A random solid solution of CrNbGaC (P63/mmc) was studied in r²SCAN, where its average Cr–C nearest-neighbor distance equals 2.04 Å and its average Nb–C nearest-neighbor distance equals 2.16 Å. The Sn–F complex (SnSi–FO) in α-quartz silicon(IV) oxide (P3221) was studied in r²SCAN (remark: the host may rearrange around F_O(0)), where its pair binding energy for F_O[0] + Sn_Si[0] ⇌ (F_O-Sn_Si)[0] (positive if bound) equals 2.28 eV. Within DD-RSH-CAM, antisite Cd on the Y sublattice (CdY) in CsYCdSe3 (Cmcm) (remark: further charges may be stable) is found to have a transition level (+1/-1) above Ev of 1.00 eV and a transition level (+1/-1) below Ec of 2.78 eV. The (010) surface of CrVO4-type indium orthovanadate (terminated by a half layer of In, with 2 O beneath) was studied in r²SCAN, where its shift of the outer In atoms toward the vacuum, relative to the slab midplane equals -1.50 Å. Within r²SCAN, a self-trapped electron polaron in ZnGaAsS (R3m) (remark: no self-trapped carrier was found) is found to have a polaron self-trapping energy of 0.00 eV. Within r²SCAN, a vacancy of Ti next to interstitial H in rutile TiO2 (P42/mnm) (remark: sensitive to the host's soft mode; the host may rearrange around v_Ti–H_i(+1); the host may rearrange around v_Ti(0)) is found to have a pair binding energy for Va_Ti[0] + H_i[+1] ⇌ (Va_Ti-H_i)[+1] (positive if bound) of 0.45 eV. Within HSE06, W incorporated on the Nb sublattice (WNb) in Li8Nb2O9 (P-1) (Wyck. 2i, x/a = 0.24, y/b = 0.13, z/c = 0.64) is found to have a donor level (+1/0) above Ev of 3.99 eV and a donor level (+1/0) below Ec of 0.95 eV. Within r2SCAN+rVV10, TiP2O6F2 (P-3) is found to have an exfoliation energy of 13.9 meV/Å², an E_exf of 28 meV per atom, a single-layer ionisation potential of 8.83 eV and a 1L electron affinity of 5.08 eV. Within r²SCAN, the (0001) surface of SrZr(BO3)2 (R-3) (terminated by a half layer of Sr, with BO3 beneath) is found to have a shift of the outer Sr atoms toward the vacuum, relative to the slab midplane of -0.71 Å. The (10-10) surface of Ho2In (P63/mmc) (terminated by a half layer of Ho, with HoIn beneath) was studied in r²SCAN, where its work function Φ equals 3.22 eV. Within HSE06, Br incorporated on the Se sublattice (BrSe) in TlSbP2Se6 (P21) (2a site at (0.34, 0.41, 0.99)) is found to have a transition level (+1/-1) above Ev of 1.09 eV and a transition level (+1/-1) below Ec of 0.99 eV. The (100) surface of Al3O3N (Pnma) (terminated by a half layer of Al2O2, with AlON beneath, from the bulk band edges) was studied in r²SCAN, where its CBM depth below vacuum equals 0.90 eV. The Cs self-interstitial (Cs_i) in CsOH·2H2O (Pca21) was studied in r2SCAN with HSE06 band edges, where its number of singly occupied orbitals in the +1 charge state equals 0.00 and its number of singly occupied orbitals in the 0 charge state equals 1. Within r²SCAN, the (0001) surface of BaRhRuO6 (P312) (terminated by a half layer of Ba, with 3 O beneath) is found to have a work function Φ of 3.04 eV. The (110) surface of PdSn4 (Ccce) (Sn-terminated, with Sn and Pd beneath) was studied in r²SCAN, where its surface energy γ equals 0.56 J/m^2. Within r2SCAN+rVV10, a random solid solution of PbSe1−xPox (x = 0.257) (Fm-3m) is found to have an average Pb–Se nearest-neighbor distance of 3.10 Å and an average Pb–Po nearest-neighbor distance of 3.25 Å.